Simulation summary

orthorhombic HfLa₂Se₅ [Pnma]
functional: r2SCAN
optical dielectric constant calculated with r2SCAN: 9.29

tetragonal ordered Hf₀.₅Zr₄.₅In [P4/mmm]
functional: r²SCAN+rVV10
K0: 100 GPa